Simulation summary

When NaClO3 (P213) is measured, the density is 2.49 g/cm³ (FeSi type). Calculations on cubic sodium chlorate with DFT-r2SCAN yield a density of 2.53 g/cm³, an energy above competing phases of 121 meV/atom and a cohesive energy of 2.91 eV/atom.
Calculations on potassium indium double tungstate (KInW₂O₈) (P3̄m1, no. 164) with DFT-r2SCAN yield a density of 5.05 g/cm³, an energy above competing phases of 34 meV/atom and a cohesive energy of 5.74 eV/atom.
With r²SCAN+U, we obtain for CuNiV₂O₆ (P1, no. 1) a density of 5.39 g/cm³.
With DFT-r2SCAN, we obtain for AcBiO₂Se (Amm2, no. 38) a density of 8.35 g/cm³, an energy above competing phases of 37 meV/atom and a cohesive energy of 4.98 eV/atom.
In experiments on TiO(SO4) (orthorhombic, Pmn21), the density is 2.96 g/cm³. Calculations on titanium(IV) oxysulfate (TiO(SO₄)) (Cmcm, no. 63) with r²SCAN+D3 yield a density of 2.75 g/cm³.
In experiments on AlTaO4 (Pbcn), the density is 7.47 g/cm³ (alumotantite). With DFT-r2SCAN, we obtain for aluminium tantalate (AlTaO₄) (Pbcn, no. 60) a density of 7.52 g/cm³, an energy above competing phases of -27 meV/atom and a cohesive energy of 7.03 eV/atom.
Calculations on Sr₂HfSnO₆ (P2₁/m, no. 11) with DFT-r2SCAN yield a density of 7.02 g/cm³, an energy above competing phases of -5 meV/atom and a cohesive energy of 6.10 eV/atom.
With r²SCAN+rVV10, we obtain for cesium hexachloropalladate (Cs₂PdCl₆) (I4/mmm, no. 139) a density of 3.84 g/cm³, an energy above competing phases of 113 meV/atom and a cohesive energy of 2.96 eV/atom.
With DFT-r2SCAN, we obtain for mercurous oxide (Hg₂O) (C2/c, no. 15) a density of 11.27 g/cm³ and a cohesive energy of 1.50 eV/atom.
In experiments on Na3BN2 (monoclinic, P21/c), the density is 2.15 g/cm³ (X-ray density from lattice parameters). Calculations on Na₃BN₂ (P4₂/mnm, no. 136) with r²SCAN+rVV10 yield a density of 2.19 g/cm³, an energy above competing phases of 27 meV/atom and a cohesive energy of 3.86 eV/atom.
With DFT-r2SCAN, we obtain for CaSb₂O₄ (P4₂/mbc, no. 135) a density of 4.40 g/cm³ and a cohesive energy of 4.62 eV/atom.
With DFT-r2SCAN, we obtain for SrIrSb (I41md) a density of 8.40 g/cm³, a cohesive energy of 4.51 eV/atom and a states at Fermi level of 0.473 per eV per atom.